DFT results

Cs₄H₄SSe₂Te (Cm) by DFT-LDA (remark: doubtful: it includes the strain energy of another functional's geometry) -> mixing enthalpy with respect to P1 Cs<sub>2</sub>H<sub>2</sub>SSe and P1 Cs<sub>2</sub>H<sub>2</sub>TeSe 0.763 meV/atom